We ran r2SCAN+rVV10 on the reaction Te-O + NH3 → Te-NH2 + H-O of one molecule with one Te-O bond in vitreous TeO2 (pre-reaction complex, site: 2.12 Å Te–O bond selected for low product energy, Te coordinated by 4 O, leaving O by 2 Te, angle to the bond 141°) (remark: a learned potential made the glass; other bonds change too) and found that its Bader atomic charge Q of the attacked tellurium centre is 2.37 e, its q_Bader(leaving O) is -1.16 e, its Bader charge of the molecule-derived N is -1.27 e and its QTAIM charge of the transferred H atom is 0.42 e.